First-principles data

compound, case, functional, remark, result
dissociation of adsorbed AlF into adsorbed Al and F on Mo(321), -, rev-vdW-DF2, this method missed its lab check, activation energy from the adsorbed reactant 0.42 eV; transition-state energy referenced to the vapor-phase reactant -2.64 eV
a-Al2O3 with an OH site density of 7.2 sites/nm², "reaction [C2H5O]* + Mo(PhEt)2 → [C2H5O]Mo(PhEt)* + PhEt (Mo(PhEt)2 = bis(ethylbenzene)molybdenum) at a full inhibitor layer of ethanol (bound by EtOH + OH* → C2H5O* + H2O; 5.4 per nm²), less one molecule per cell,, at a gas pressure of 10 Pa, in a 1.11 nm² simulation cell", transition-state theory on r²SCAN+rVV10, "not checked against measurements; crowded by its periodic images; from a constrained structure, not a true saddle; one patch of a glass that a learned potential made; the separated products may be too high; the slab has a lower form; the top may be a constrained point on the way into the layer; with estimated vibrations", "log₁₀ of the net reaction rate per surface site (s⁻¹) at 150 °C, side reactions ignored -27.9; log₁₀ of the net reaction rate per surface site (s⁻¹) at 250 °C, side reactions ignored -23.0; log₁₀ of the net reaction rate per surface site (s⁻¹) at 350 °C, side reactions ignored -19.7"